First-principles data

At the LAK level, HfNi2Si2 in I4/mmm (uniaxially strained by +0.75% along [100]) shows a theoretical band gap of 0.0 eV.

According to HSE06, ScGaGe in Cmcm (with the lattice vectors of ScSiGe) has a theoretical band gap of 0.0 eV.

At the PBEsol+DMFT level, VSnS3Se in P3m1 shows a theoretical band gap of 0.0 eV.

According to HSE06, Sn2BiScSe2S3 in Cm has a theoretical band gap of 1.0 eV.

At the HSE06+D3(BJ) level, UO2H2 in R-3m shows a theoretical band gap of 3.7 eV.

At the PBE0 level, C8H8N18O8 in P-1 (+2% biaxial strain parallel to (001)) shows a theoretical band gap of 3.7 eV.

According to SCAN, SrScO3 in Pm-3m has a theoretical band gap of 0.0 eV.

According to HISS+SOC, CdS in P3m1 has a theoretical band gap of 2.6 eV. In the lab, CdS (hexagonal (greenockite)) shows a band gap of 2.42 eV (direct).